DFT results

Task: estimate the mBEEF result for a substitutional indium impurity at the gold site ($\mathrm{In_{Au}}$) (site 1 of 2) in Au$_{3}$Ag (I4/mmm) (substituted fraction x = 1/24) (remark: doubtful: it includes the strain energy of another functional's geometry).
Answer: energy of substitution -0.53 eV

Q: What does DFT-LDA give for Rh substituting for Pt (site 1 of 2) in TiSnPt2S8 (P2/m) (1 in 4) (remark: doubtful: it includes the strain energy of another functional's geometry)?
A: The energy of substitution is 0.18 eV.